SevenNet-l3i5 (machine-learned potential) predicts that CeZnPb in P63/mmc has a stiffness matrix element C44 of 25.37 GPa, a VRH Poisson's ratio of 0.368, a longitudinal sound velocity vl (polycrystalline) of 2.660 km s⁻¹, a transverse sound velocity vt of the polycrystalline aggregate of 1.214 km s⁻¹ and a Debye temperature from elastic constants of 138.6 K. PBEsol predicts that thallium antimony telluride (TlSbTe2) in R3m has a stiffness matrix element C44 of 21.07 GPa, a VRH Poisson's ratio of 0.291, a longitudinal sound velocity vl (polycrystalline) of 2.786 km s⁻¹, a transverse sound velocity vt of the polycrystalline aggregate of 1.513 km s⁻¹ and a Debye temperature from elastic constants of 156.9 K. PET-OMAD-S (machine-learned potential) predicts that Nb3Mo3SnGe in R3 has a stiffness matrix element C44 of 95.89 GPa, a VRH Poisson's ratio of 0.302, a longitudinal sound velocity vl (polycrystalline) of 5.631 km s⁻¹, a transverse sound velocity vt of the polycrystalline aggregate of 2.998 km s⁻¹ and a Debye temperature from elastic constants of 392.3 K. MACE-MPA-0 (machine-learned potential) predicts that LaRhGa in P-62m has a stiffness matrix element C44 of 43.38 GPa, a VRH Poisson's ratio of 0.336, a longitudinal sound velocity vl (polycrystalline) of 3.892 km s⁻¹, a transverse sound velocity vt of the polycrystalline aggregate of 1.935 km s⁻¹ and a Debye temperature from elastic constants of 234.1 K. PBEsol gives CsAg2TlSe2 in P-3m1 a stiffness matrix element C44 of 15.26 GPa, a VRH Poisson's ratio of 0.309, a longitudinal sound velocity vl (polycrystalline) of 2.878 km s⁻¹, a transverse sound velocity vt of the polycrystalline aggregate of 1.513 km s⁻¹ and a Debye temperature from elastic constants of 166.2 K. MEAM (force field) gives Co2NiAl5 in R-3m a stiffness matrix element C44 of 43.10 GPa, a VRH Poisson's ratio of 0.341, a longitudinal sound velocity vl (polycrystalline) of 6.085 km s⁻¹, a transverse sound velocity vt of the polycrystalline aggregate of 2.991 km s⁻¹ and a Debye temperature from elastic constants of 412.9 K. PET-OMat-S (machine-learned potential) gives Mn2Fe9Co in P-6m2 a stiffness matrix element C44 of 108.9 GPa, a VRH Poisson's ratio of 0.202, a longitudinal sound velocity vl (polycrystalline) of 6.137 km s⁻¹, a transverse sound velocity vt of the polycrystalline aggregate of 3.752 km s⁻¹ and a Debye temperature from elastic constants of 567.9 K. PET-OMat-S (machine-learned potential) gives Mg3La3IrPd2 in P-62m a stiffness matrix element C44 of 29.87 GPa, a VRH Poisson's ratio of 0.348, a longitudinal sound velocity vl (polycrystalline) of 3.618 km s⁻¹, a transverse sound velocity vt of the polycrystalline aggregate of 1.745 km s⁻¹ and a Debye temperature from elastic constants of 203.1 K. EAM (force field) predicts that TaNi5 in P-62m has a stiffness matrix element C44 of 67.26 GPa, a VRH Poisson's ratio of 0.321, a longitudinal sound velocity vl (polycrystalline) of 5.084 km s⁻¹, a transverse sound velocity vt of the polycrystalline aggregate of 2.608 km s⁻¹ and a Debye temperature from elastic constants of 384.0 K. PET-MAD-S 1.6 (machine-learned potential) predicts that Cd8Ge in I4/mmm has a stiffness matrix element C44 of 0.57 GPa and a VRH Poisson's ratio of 0.468. PET-OMat-S (machine-learned potential) gives Mo3GaC2 in P63/mmc a stiffness matrix element C44 of 126.9 GPa, a VRH Poisson's ratio of 0.285, a longitudinal sound velocity vl (polycrystalline) of 6.280 km s⁻¹, a transverse sound velocity vt of the polycrystalline aggregate of 3.446 km s⁻¹ and a Debye temperature from elastic constants of 493.5 K. r2SCAN predicts that W2IrPtNi2 in P4mm has a stiffness matrix element C44 of 147.8 GPa, a VRH Poisson's ratio of 0.322, a longitudinal sound velocity vl (polycrystalline) of 4.952 km s⁻¹, a transverse sound velocity vt of the polycrystalline aggregate of 2.537 km s⁻¹ and a Debye temperature from elastic constants of 353.7 K. Stillinger-Weber (force field) predicts that Hg2Cd4S3Se3 in P3m1 has a stiffness matrix element C44 of 27.40 GPa, a VRH Poisson's ratio of 0.280, a longitudinal sound velocity vl (polycrystalline) of 3.988 km s⁻¹, a transverse sound velocity vt of the polycrystalline aggregate of 2.206 km s⁻¹ and a Debye temperature from elastic constants of 246.0 K. PBEsol gives Al2B6N5P3 in P3m1 a stiffness matrix element C44 of 114.2 GPa, a VRH Poisson's ratio of 0.232, a longitudinal sound velocity vl (polycrystalline) of 11.16 km s⁻¹, a transverse sound velocity vt of the polycrystalline aggregate of 6.597 km s⁻¹ and a Debye temperature from elastic constants of 1037 K. EAM (force field) gives TaCu8 in I4/mmm a stiffness matrix element C44 of 83.26 GPa, a VRH Poisson's ratio of 0.307, a longitudinal sound velocity vl (polycrystalline) of 4.137 km s⁻¹, a transverse sound velocity vt of the polycrystalline aggregate of 2.182 km s⁻¹ and a Debye temperature from elastic constants of 315.8 K. PET-OMat-S (machine-learned potential) predicts that TiCoNi2Al4 in P4/mmm has a stiffness matrix element C44 of 107.9 GPa, a VRH Poisson's ratio of 0.282, a longitudinal sound velocity vl (polycrystalline) of 6.703 km s⁻¹, a transverse sound velocity vt of the polycrystalline aggregate of 3.692 km s⁻¹ and a Debye temperature from elastic constants of 520.6 K.